Simulation summary

We ran PBEsol (partly with r2SCAN force constants) + T-matrix and Boltzmann transport on La_C in 3C-SiC [F-43m, #216] (charge state +3, off-center La, free-carrier scattering neglected, defect concentration 1×10²⁰ cm⁻³) (remark: the same calculation in r2SCAN missed its lab check on dopants that give free carriers; the defect's scattering is probably a little low; may not be converged in the phonon mesh; from a small supercell, whose images affect the defect strongly) and found that its phonon thermal conductivity degradation (T = 300 K) is 75 % and its additional thermal resistivity at 300 K is 6.3 m K/kW.